Computed values

At the rev-vdW-DF2//r²SCAN+rVV10 level, 1-hexyne adsorbed on clean W(110) surface (A = 1.13 nm² per cell) (remark: this method missed its lab check on desorption) shows a non-dissociative adsorption energy (negative if bound) of -4.61 eV.
According to ωB97M-V//ωB97X-D3(BJ), the gas-phase silylation TiCl4 + Si2Cl6 → Ti(SiCl3)Cl3 + SiCl4 (remark: not checked against measurements) has a H(TS) − H(separated reactants) at 298 K on the singlet (S = 0) surface of 218.1 kJ/mol.